DFT results

## OH-terminated α-cristobalite SiO2(101) with 4.9 OH nm⁻² as single silanols, reaction O-GeF3* + H2O → O-GeF2(OH)* + HF (co-reactant's ligand exchange; following O-H* + GeF4 → O-GeF3* + HF; the grafted Ge is bonded to one O of the surface), cell area 1.63 nm²
HSE06-D3(BJ)//r2SCAN+rVV10 results
theoretical band gap of the thin slab before the reaction step (surface states included): 6.89 eV
top of the slab's occupied states referenced to vacuum before the step: -9.24 eV
position of the initial slab's lowest empty electronic state relative to E_vac: -2.35 eV
theoretical E_LUMO − E_HOMO of the thin slab in the TS configuration (surface states counted): 7.67 eV
theoretical thin-slab band gap with surface states for the product surface after any gaseous product has desorbed: 7.31 eV
E_HOMO (slab, vs. vacuum, after reaction, any gas product removed): -9.19 eV

## β-Si3N4(0001) with 6.0 Cl and 6.0 NH per nm², etch step (*N)2(*NH)SiCl + HF(g) + HF(g) → (*N)(*NH)SiClF + *NH + HF(g) (HF breaking the Si-N back bond (to *N), with a second HF as the proton's relay), 1.50 nm² cell
r2SCAN+rVV10 results
remark: one edge is a state of the slab's back
theoretical initial thin-slab band gap including surface states: 4.57 eV
theoretical electronic band gap of the thin slab model at the end of the step, including surface states, with any evolved gas removed: 4.59 eV